Calculated properties

- cubic PdFeBa2O6 (Fm-3m): r2SCAN+U magnetic moment 0.1 μB per atom
- cubic AlCoRh2 (Fm-3m): DFT (r2SCAN) magnetic moment 0.8 μB per atom
- monoclinic Ba4GeO (C2/c): DFT (r2SCAN) magnetic moment 0.0 μB per atom
- tetragonal ordered Ba2Mg0.5Cd0.5 (P4/mmm): DFT (r2SCAN) magnetic moment 0.0 μB per atom